DFT results

When O on C's site next to Si on C's site in 4H-SiC (P63mc) (4H polytype, charge +1, spin 1/2, on the hexagonal site of C and the quasi-cubic site of C, about Cs symmetry, nucleus: Si with 3 C at 1.87 Å, with the most spin) is calculated with HSE (remark: this charge is never the stable one; the isotropic part lacks core polarization), the weakest principal silicon-29 hyperfine coupling is -325 MHz, the ²⁹Si A-tensor principal component of second-largest magnitude is -325 MHz and the largest-magnitude principal value of the ²⁹Si hyperfine tensor is -519 MHz.
We ran HSE on S_Si–H_i in Si (charge 0, spin 1/2, about C3v symmetry, nucleus: Si with 4 Si at 2.35 to 2.36 Å, 5.88 Å from the atom with the most spin, mean of 3 alike) (remark: the cell is far too small for this state; the isotropic part lacks core polarization) and found that its weakest principal silicon-29 hyperfine coupling is -17.9 MHz, its ²⁹Si A-tensor principal component of second-largest magnitude is -18.0 MHz and its largest-magnitude principal value of the ²⁹Si hyperfine tensor is -18.9 MHz.